Computed values

## (010)-oriented Bi2Se3 surface [Pnma], 8.2 Å slab
HSE06@PBE results
electron affinity: 4.05 eV

## (110)-oriented AlSb surface [F-43m], 8.7 Å slab
PBE+D4 results
electron affinity: 4.23 eV
observed: electron affinity 3.65 eV (single crystal, (110) face, photoelectric threshold minus gap)

## (001)-oriented columbite-type SnO2 surface, 5.3 Å slab
GGA-PBE results
electron affinity: 6.26 eV
observed: SnO2 (P42/mnm): electron affinity 4.8 eV

## (010)-oriented Ga3PAsSb surface [Imm2], 4.1 Å slab
GGA-PBEsol results
electron affinity: 3.92 eV

## InS, Sb substitutional on S (SbS) in a sheet, 12.5% Sb doping
HSE results
remark: doubtful: the step to a band edge, which was taken from another method's bands, may not hold here
electron affinity: 6.24 eV

## (100)-oriented HfO2 surface [P42/nmc], 5.4 Å slab
rev-vdW-DF2 results
electron affinity: 2.61 eV
observed: HfO2 (phase not stated): electron affinity 2.5 eV

## PbBrI [R3m], two-dimensional structure, N = 2 layers
HSE06@PBE results
remark: doubtful
electron affinity: 3.61 eV

## ZrTiO4 [C2/m], (100) surface, 15.2 Å film
GGA-PBEsol results
electron affinity: 4.07 eV